Crystal  Case  Theory  Remark  Result
gaseous PH2(NiPr2)  name: (diisopropylamino)phosphine  binary-encounter-Bethe (BEB) theory on G0W0 levels//ωB97X-D3(BJ)  not checked against measurements  total electron-impact ionization cross section at 10 eV 0.370 Å²; total electron-impact ionization cross section at 12 eV 1.14 Å²; total electron-impact ionization cross section at 15 eV 3.59 Å²; total electron-impact ionization cross section at 20 eV 9.20 Å²; total electron-impact ionization cross section at 30 eV 17.3 Å²; total electron-impact ionization cross section at 50 eV 23.5 Å²
gaseous Fe(CO)3(PF3)  name: tricarbonyl(trifluorophosphine)iron  binary-encounter-Bethe (BEB) theory on G0W0 levels//ωB97X-D3(BJ)  not checked against measurements; a ground state's spin is unsure  total electron-impact ionization cross section at 10 eV 0.354 Å²; total electron-impact ionization cross section at 12 eV 0.869 Å²; total electron-impact ionization cross section at 15 eV 1.64 Å²; total electron-impact ionization cross section at 20 eV 4.28 Å²; total electron-impact ionization cross section at 30 eV 9.90 Å²; total electron-impact ionization cross section at 50 eV 15.7 Å²
gaseous WH2F  name: fluorodihydridotungsten  binary-encounter-Bethe (BEB) theory on G0W0 levels//ωB97X-D3(BJ)  not checked against measurements  total electron-impact ionization cross section at 10 eV 0.208 Å²; total electron-impact ionization cross section at 12 eV 0.663 Å²; total electron-impact ionization cross section at 15 eV 1.76 Å²; total electron-impact ionization cross section at 20 eV 3.61 Å²; total electron-impact ionization cross section at 30 eV 5.88 Å²; total electron-impact ionization cross section at 50 eV 7.49 Å²
gaseous SiMe3(vinyl)  name: vinyltrimethylsilane  binary-encounter-Bethe (BEB) theory on G0W0 levels//ωB97X-D3(BJ)  not checked against measurements  total electron-impact ionization cross section at 10 eV 0.00563 Å²; total electron-impact ionization cross section at 12 eV 0.636 Å²; total electron-impact ionization cross section at 15 eV 2.50 Å²; total electron-impact ionization cross section at 20 eV 6.93 Å²; total electron-impact ionization cross section at 30 eV 13.1 Å²; total electron-impact ionization cross section at 50 eV 17.7 Å²
gaseous SbCl  name: antimony monochloride  binary-encounter-Bethe (BEB) theory on G0W0 levels//ωB97X-D3(BJ)  not checked against measurements  total electron-impact ionization cross section at 10 eV 0.383 Å²; total electron-impact ionization cross section at 12 eV 0.973 Å²; total electron-impact ionization cross section at 15 eV 2.53 Å²; total electron-impact ionization cross section at 20 eV 4.71 Å²; total electron-impact ionization cross section at 30 eV 7.21 Å²; total electron-impact ionization cross section at 50 eV 8.59 Å²
gaseous NOI  name: iodooxonitrogen  binary-encounter-Bethe (BEB) theory on G0W0 levels//ωB97X-D3(BJ)  not checked against measurements  total electron-impact ionization cross section at 10 eV 0.0481 Å²; total electron-impact ionization cross section at 12 eV 1.07 Å²; total electron-impact ionization cross section at 15 eV 2.46 Å²; total electron-impact ionization cross section at 20 eV 4.22 Å²; total electron-impact ionization cross section at 30 eV 6.66 Å²; total electron-impact ionization cross section at 50 eV 8.37 Å²
gaseous Sn(O)Me  name: methyloxotin  binary-encounter-Bethe (BEB) theory on G0W0 levels//ωB97X-D3(BJ)  not checked against measurements  total electron-impact ionization cross section at 10 eV 0.182 Å²; total electron-impact ionization cross section at 12 eV 0.746 Å²; total electron-impact ionization cross section at 15 eV 1.87 Å²; total electron-impact ionization cross section at 20 eV 4.08 Å²; total electron-impact ionization cross section at 30 eV 6.85 Å²; total electron-impact ionization cross section at 50 eV 8.88 Å²
gaseous RuOCl  name: chlorooxoruthenium  binary-encounter-Bethe (BEB) theory on G0W0 levels//ωB97X-D3(BJ)  not checked against measurements; a ground state's spin is unsure  total electron-impact ionization cross section at 10 eV 0.0523 Å²; total electron-impact ionization cross section at 12 eV 0.466 Å²; total electron-impact ionization cross section at 15 eV 1.84 Å²; total electron-impact ionization cross section at 20 eV 4.27 Å²; total electron-impact ionization cross section at 30 eV 7.37 Å²; total electron-impact ionization cross section at 50 eV 9.92 Å²
gaseous RhH3  name: rhodium trihydride  binary-encounter-Bethe (BEB) theory on G0W0 levels//ωB97X-D3(BJ)  not checked against measurements  total electron-impact ionization cross section at 10 eV 0.173 Å²; total electron-impact ionization cross section at 12 eV 0.741 Å²; total electron-impact ionization cross section at 15 eV 2.23 Å²; total electron-impact ionization cross section at 20 eV 4.26 Å²; total electron-impact ionization cross section at 30 eV 6.60 Å²; total electron-impact ionization cross section at 50 eV 8.20 Å²
gaseous EtCp  name: ethylcyclopentadienyl radical  binary-encounter-Bethe (BEB) theory on Hartree-Fock orbitals with an ωB97M-V threshold  not checked against measurements; its ionization threshold is unsure  total electron-impact ionization cross section at 10 eV 0.608 Å²; total electron-impact ionization cross section at 12 eV 1.24 Å²
gaseous PtCl2(CO)  name: carbonyldichloroplatinum  binary-encounter-Bethe (BEB) theory on G0W0 levels//ωB97X-D3(BJ)  not checked against measurements  total electron-impact ionization cross section at 10 eV 0.00356 Å²; total electron-impact ionization cross section at 12 eV 0.475 Å²; total electron-impact ionization cross section at 15 eV 2.45 Å²; total electron-impact ionization cross section at 20 eV 5.89 Å²; total electron-impact ionization cross section at 30 eV 10.8 Å²; total electron-impact ionization cross section at 50 eV 14.7 Å²
gaseous Te(CF3)Cl  name: chloro(trifluoromethyl)tellurium  binary-encounter-Bethe (BEB) theory on G0W0 levels//ωB97X-D3(BJ)  not checked against measurements  total electron-impact ionization cross section at 10 eV 0.202 Å²; total electron-impact ionization cross section at 12 eV 0.698 Å²; total electron-impact ionization cross section at 15 eV 1.96 Å²; total electron-impact ionization cross section at 20 eV 4.40 Å²; total electron-impact ionization cross section at 30 eV 8.32 Å²; total electron-impact ionization cross section at 50 eV 11.8 Å²
gaseous PtI3  name: platinum triiodide  binary-encounter-Bethe (BEB) theory on G0W0 levels//ωB97X-D3(BJ)  not checked against measurements  total electron-impact ionization cross section at 10 eV 0.558 Å²; total electron-impact ionization cross section at 12 eV 2.90 Å²; total electron-impact ionization cross section at 15 eV 7.21 Å²; total electron-impact ionization cross section at 20 eV 12.8 Å²; total electron-impact ionization cross section at 30 eV 19.3 Å²; total electron-impact ionization cross section at 50 eV 23.1 Å²
gaseous Cu(acac)2  name: bis(acetylacetonato)copper  binary-encounter-Bethe (BEB) theory on G0W0 levels//ωB97X-D3(BJ)  not checked against measurements  total electron-impact ionization cross section at 10 eV 0.510 Å²; total electron-impact ionization cross section at 12 eV 1.62 Å²; total electron-impact ionization cross section at 15 eV 4.36 Å²; total electron-impact ionization cross section at 20 eV 11.2 Å²; total electron-impact ionization cross section at 30 eV 21.7 Å²; total electron-impact ionization cross section at 50 eV 31.3 Å²
gaseous Te(tBu)Cl  name: (tert-butyl)chlorotellurium  binary-encounter-Bethe (BEB) theory on G0W0 levels//ωB97X-D3(BJ)  not checked against measurements  total electron-impact ionization cross section at 10 eV 0.678 Å²; total electron-impact ionization cross section at 12 eV 1.63 Å²; total electron-impact ionization cross section at 15 eV 4.22 Å²; total electron-impact ionization cross section at 20 eV 9.07 Å²; total electron-impact ionization cross section at 30 eV 15.6 Å²; total electron-impact ionization cross section at 50 eV 20.2 Å²
gaseous Zr(NHMe)4  name: tetrakis(methylamido)zirconium  binary-encounter-Bethe (BEB) theory on G0W0 levels//ωB97X-D3(BJ)  not checked against measurements  total electron-impact ionization cross section at 10 eV 1.05 Å²; total electron-impact ionization cross section at 12 eV 2.63 Å²; total electron-impact ionization cross section at 15 eV 5.77 Å²; total electron-impact ionization cross section at 20 eV 12.2 Å²; total electron-impact ionization cross section at 30 eV 21.0 Å²; total electron-impact ionization cross section at 50 eV 28.0 Å²
gaseous GeCl3(NEtMe)  name: trichloro(ethylmethylamino)germane  binary-encounter-Bethe (BEB) theory on G0W0 levels//ωB97X-D3(BJ)  not checked against measurements  total electron-impact ionization cross section at 10 eV 0.0827 Å²; total electron-impact ionization cross section at 12 eV 0.391 Å²; total electron-impact ionization cross section at 15 eV 2.91 Å²; total electron-impact ionization cross section at 20 eV 8.54 Å²; total electron-impact ionization cross section at 30 eV 16.5 Å²; total electron-impact ionization cross section at 50 eV 22.9 Å²
gaseous P(SiMe3)Cl2  name: dichloro(trimethylsilyl)phosphine  binary-encounter-Bethe (BEB) theory on Hartree-Fock orbitals with an ωB97M-V threshold  not checked against measurements  total electron-impact ionization cross section at 10 eV 0.306 Å²; total electron-impact ionization cross section at 12 eV 0.792 Å²; total electron-impact ionization cross section at 15 eV 2.72 Å²; total electron-impact ionization cross section at 20 eV 7.77 Å²; total electron-impact ionization cross section at 30 eV 14.7 Å²; total electron-impact ionization cross section at 50 eV 20.2 Å²
gaseous Sb(SH)3  name: tris(sulfanyl)antimony  binary-encounter-Bethe (BEB) theory on G0W0 levels//ωB97X-D3(BJ)  not checked against measurements  total electron-impact ionization cross section at 10 eV 0.266 Å²; total electron-impact ionization cross section at 12 eV 1.70 Å²; total electron-impact ionization cross section at 15 eV 4.68 Å²; total electron-impact ionization cross section at 20 eV 9.20 Å²; total electron-impact ionization cross section at 30 eV 14.6 Å²; total electron-impact ionization cross section at 50 eV 17.8 Å²
gaseous W(O)H  name: hydridooxotungsten  binary-encounter-Bethe (BEB) theory on G0W0 levels//ωB97X-D3(BJ)  not checked against measurements  total electron-impact ionization cross section at 10 eV 0.266 Å²; total electron-impact ionization cross section at 12 eV 0.784 Å²; total electron-impact ionization cross section at 15 eV 1.96 Å²; total electron-impact ionization cross section at 20 eV 3.79 Å²; total electron-impact ionization cross section at 30 eV 5.93 Å²; total electron-impact ionization cross section at 50 eV 7.44 Å²
gaseous MoO(OH)2  name: dihydroxooxomolybdenum  binary-encounter-Bethe (BEB) theory on Hartree-Fock orbitals with an ωB97M-V threshold  not checked against measurements; a ground state's spin is unsure  total electron-impact ionization cross section at 10 eV 0.0798 Å²
gaseous C2HCl3  name: trichloroethylene  binary-encounter-Bethe (BEB) theory on G0W0 levels//ωB97X-D3(BJ)  not checked against measurements  total electron-impact ionization cross section at 10 eV 0.0393 Å²; total electron-impact ionization cross section at 12 eV 0.352 Å²; total electron-impact ionization cross section at 15 eV 1.89 Å²; total electron-impact ionization cross section at 20 eV 5.14 Å²; total electron-impact ionization cross section at 30 eV 9.72 Å²; total electron-impact ionization cross section at 50 eV 13.4 Å²
gaseous InOI  name: iodooxoindium  binary-encounter-Bethe (BEB) theory on G0W0 levels//ωB97X-D3(BJ)  not checked against measurements  total electron-impact ionization cross section at 10 eV 0.0950 Å²; total electron-impact ionization cross section at 12 eV 0.900 Å²; total electron-impact ionization cross section at 15 eV 2.72 Å²; total electron-impact ionization cross section at 20 eV 5.24 Å²; total electron-impact ionization cross section at 30 eV 8.27 Å²; total electron-impact ionization cross section at 50 eV 10.7 Å²
gaseous tBu-dad  name: 1,4-di-tert-butyl-1,4-diazabutadiene  binary-encounter-Bethe (BEB) theory on G0W0 levels//ωB97X-D3(BJ)  not checked against measurements  total electron-impact ionization cross section at 10 eV 0.106 Å²; total electron-impact ionization cross section at 12 eV 0.860 Å²; total electron-impact ionization cross section at 15 eV 3.77 Å²; total electron-impact ionization cross section at 20 eV 10.9 Å²; total electron-impact ionization cross section at 30 eV 21.4 Å²; total electron-impact ionization cross section at 50 eV 30.1 Å²
gaseous ZnCl(NC4H8)  name: chloro(pyrrolidino)zinc  binary-encounter-Bethe (BEB) theory on G0W0 levels//ωB97X-D3(BJ)  not checked against measurements  total electron-impact ionization cross section at 10 eV 0.281 Å²; total electron-impact ionization cross section at 12 eV 0.743 Å²; total electron-impact ionization cross section at 15 eV 2.95 Å²; total electron-impact ionization cross section at 20 eV 7.02 Å²; total electron-impact ionization cross section at 30 eV 13.0 Å²; total electron-impact ionization cross section at 50 eV 18.0 Å²
gaseous Sb(SiMe3)  name: (trimethylsilyl)antimony  binary-encounter-Bethe (BEB) theory on G0W0 levels//ωB97X-D3(BJ)  not checked against measurements  total electron-impact ionization cross section at 10 eV 0.969 Å²; total electron-impact ionization cross section at 12 eV 2.35 Å²; total electron-impact ionization cross section at 15 eV 4.75 Å²; total electron-impact ionization cross section at 20 eV 9.39 Å²; total electron-impact ionization cross section at 30 eV 15.1 Å²; total electron-impact ionization cross section at 50 eV 18.6 Å²
gaseous Zn(acac)2  name: bis(acetylacetonato)zinc  binary-encounter-Bethe (BEB) theory on G0W0 levels//ωB97X-D3(BJ)  not checked against measurements  total electron-impact ionization cross section at 10 eV 0.443 Å²; total electron-impact ionization cross section at 12 eV 1.46 Å²; total electron-impact ionization cross section at 15 eV 3.98 Å²; total electron-impact ionization cross section at 20 eV 10.4 Å²; total electron-impact ionization cross section at 30 eV 20.4 Å²; total electron-impact ionization cross section at 50 eV 29.7 Å²
gaseous MoCl4(NCMe)2  name: bis(acetonitrile)tetrachloromolybdenum  binary-encounter-Bethe (BEB) theory on G0W0 levels//ωB97X-D3(BJ)  not checked against measurements  total electron-impact ionization cross section at 10 eV 0.515 Å²; total electron-impact ionization cross section at 12 eV 2.86 Å²; total electron-impact ionization cross section at 15 eV 7.75 Å²; total electron-impact ionization cross section at 20 eV 15.6 Å²; total electron-impact ionization cross section at 30 eV 26.2 Å²; total electron-impact ionization cross section at 50 eV 34.1 Å²
gaseous SiCl3(StBu)  name: (tert-butanethiolato)trichlorosilane  binary-encounter-Bethe (BEB) theory on G0W0 levels//ωB97X-D3(BJ)  not checked against measurements  total electron-impact ionization cross section at 10 eV 0.0581 Å²; total electron-impact ionization cross section at 12 eV 0.593 Å²; total electron-impact ionization cross section at 15 eV 3.65 Å²; total electron-impact ionization cross section at 20 eV 10.4 Å²; total electron-impact ionization cross section at 30 eV 19.7 Å²; total electron-impact ionization cross section at 50 eV 26.9 Å²
gaseous YHEt2  name: diethylhydridoyttrium  binary-encounter-Bethe (BEB) theory on G0W0 levels//ωB97X-D3(BJ)  not checked against measurements  total electron-impact ionization cross section at 10 eV 0.962 Å²; total electron-impact ionization cross section at 12 eV 2.28 Å²; total electron-impact ionization cross section at 15 eV 4.58 Å²; total electron-impact ionization cross section at 20 eV 8.76 Å²; total electron-impact ionization cross section at 30 eV 14.2 Å²; total electron-impact ionization cross section at 50 eV 18.1 Å²
gaseous AlCl(NMe2)2  name: chlorobis(dimethylamido)aluminium  binary-encounter-Bethe (BEB) theory on G0W0 levels//ωB97X-D3(BJ)  not checked against measurements  total electron-impact ionization cross section at 10 eV 0.385 Å²; total electron-impact ionization cross section at 12 eV 1.08 Å²; total electron-impact ionization cross section at 15 eV 3.43 Å²; total electron-impact ionization cross section at 20 eV 8.71 Å²; total electron-impact ionization cross section at 30 eV 16.2 Å²; total electron-impact ionization cross section at 50 eV 22.2 Å²
gaseous PMe2Ph  name: dimethyl(phenyl)phosphine  binary-encounter-Bethe (BEB) theory on G0W0 levels//ωB97X-D3(BJ)  not checked against measurements  total electron-impact ionization cross section at 10 eV 0.625 Å²; total electron-impact ionization cross section at 12 eV 1.85 Å²; total electron-impact ionization cross section at 15 eV 4.53 Å²; total electron-impact ionization cross section at 20 eV 10.0 Å²; total electron-impact ionization cross section at 30 eV 17.8 Å²; total electron-impact ionization cross section at 50 eV 23.7 Å²